Calculated properties

With DFT (PBE), we obtain for cubic cadmium(II) telluride ((001) biaxial strain, ε = +1.2%) a mean electron mass of 0.05 electron masses. In experiments on unstrained CdTe (cubic, F-43m), the electron mass is 0.096 m_e.
With HSE06@PBE, we obtain for In2AlN3 (space group I-4m2) (+1.2% uniaxial strain along [001]) a calculated band gap of 1.46 eV.
With DFT (PBEsol), we obtain for Hf2CN (space group P4/mmm, no. 123) (remark: without LO-TO splitting) a top optical phonon of 558 cm⁻¹.
Calculations on Al2PSb (space group R3m, no. 160) with DFT (PBEsol) yield a density of 3.484 g/cm³, a mean distance to the nearest neighbour of 2.450 Å, a lattice constant a of 4.106 Å, a lattice constant c of 20.25 Å and a mean distance from the Sb site to its 4 nearest neighbours of 2.608 Å.
Calculations on Pb3GeO8 (space group Immm, no. 71) with DFT (PBEsol) yield a mean distance from Ge to its 6 nearest neighbours of 1.948 Å.
Calculations on Pt3Ni2 (space group P-3m1, no. 164) with vdW-DF2 yield an energy of formation of 0.10 eV per atom.
Calculations on zinc-blende boron monophosphide (-4.5% biaxial strain parallel to (111), zero out-of-plane strain) with GFN1-xTB (tight binding) yield a mean electron mass of 0.50 electron masses. Experiment gives unstrained BP (zincblende, F-43m) an electron mass of 0.67 m_e (300 K).
Calculations on NbMo2CN2 (space group P-6m2, no. 187) with r2SCAN meta-GGA yield an elastic constant C33 of 839.9 GPa, an elastic constant C44 of 216.9 GPa, a Poisson's ratio (Hill average) of 0.225, a longitudinal speed of sound in a polycrystal of 8.861 km/s, a transverse speed of sound in a polycrystal of 5.281 km/s and an elastic Debye temperature of 797.4 K.